First-principles data

tetragonal-phase (P4mm) BaTiO3 (001) capacitor with a SrO-ended SrRuO3(001) lower electrode and an Au(001) upper electrode, shorted, 17 cation planes thick, ending in TiO2, cubic perovskite SrRuO3 and fcc Au strained to fit the film, abrupt single-domain model, polarized away from the top interface, at the interface that the polarization points toward by r2SCAN+rVV10 (remark: not checked against measurements) => d(outermost film cations–first electrode plane) 1.87 Å, interface-plane rumpling on the electrode side 0.13 Å, net charge of the nearer electrode half by Bader partitioning, normalised to interface area 0.56 e/nm², avg. Bader charge, outermost film O -1.32 e, signed distance from the film's outermost cation plane to its outermost oxygen atom (outward positive) -0.10 Å
aqueous-phase scission of the indium–nitrogen bond in InF2(H2O)-NHIn(OH)2(H2O) (a molecular model for InN) by HCl, explicit solvation by 3 extra waters, 1 molar etchant in preassociated form, bond from metal to entering group formed first by ωB97M-V/SMD//B3LYP-D4 (remark: this method missed its lab check; includes the metal's uptake of water; the metal may hold too few waters; forms with a further bridge, which can be much lower, were left out) => free energy of the pre-reaction complex with respect to the isolated reactants at 25 °C -104.0 kJ mol⁻¹, G(TS1) − G(separated reactants) for In–Cl formation at 25 °C -84.0 kJ mol⁻¹, relative Gibbs energy ΔG of the intermediate (bond uncleaved, incoming non-water group bound to the metal, 25 °C, separated reactants as zero) -127.6 kJ mol⁻¹, ΔG(TS2, In–N cleavage + H transfer) vs. separated reactants at 25 °C -51.9 kJ mol⁻¹, Gibbs free energy change from the separated reactants to the product complex at 25 °C -126.9 kJ mol⁻¹